First-principles data

## Ca3MnO4 (31-1) [C2/m]
r²SCAN+U results
surface energy γ: 0.75 J m⁻²

## Mg2ZnAs2 (10-11) [P3m1]
r²SCAN results
surface energy γ: 0.51 J m⁻²

## TiV2C2 [R-3m], (0001) surface
r²SCAN results
surface energy γ: 2.70 J m⁻²

## Cu2BeGeS4 (110) [I-42m]
r²SCAN results
surface energy γ: 0.65 J m⁻²

## Rb-microcline (RbAlSi3O8), (100) facet
r²SCAN results
surface energy γ: 1.06 J m⁻²

## Pr2Ga2Ge [Immm], (101) surface
r²SCAN results
surface energy γ: 0.76 J m⁻²

## Nb2Ni3Ga [P63/mmc], (10-13) surface
r²SCAN results
surface energy γ: 2.36 J m⁻²

## HfAu (110) [P4/mmm]
r²SCAN results
surface energy γ: 1.59 J m⁻²

## HfCu (111) [Cmcm]
r²SCAN+rVV10 results
surface energy γ: 2.05 J m⁻²

## Rb4NaNb5O15 (10-5) [Pm]
r²SCAN results
remark: may be polar
surface energy γ: 0.71 J m⁻²

## Li3TaO4 (lithium orthotantalate) [P2/c], (100) facet
r²SCAN results
surface energy γ: 0.74 J m⁻²

## La4Cu2O [I4/mmm], (213) surface
r²SCAN+rVV10 results
surface energy γ: 1.03 J m⁻²

## Li2NiGa (111) [F-43m], no spin
r²SCAN results
surface energy γ: 0.80 J m⁻²

## Ag2P3 (010) [C2/m]
r²SCAN results
remark: may be polar
surface energy γ: 0.87 J m⁻²

## MgCN2 (magnesium cyanamide) [R-3m], (01-12) facet
r²SCAN+rVV10 results
surface energy γ: 0.69 J m⁻²

## KCdAuSe2 [Cmme], (010) surface
r²SCAN+rVV10 results
remark: may be polar
surface energy γ: 0.80 J m⁻²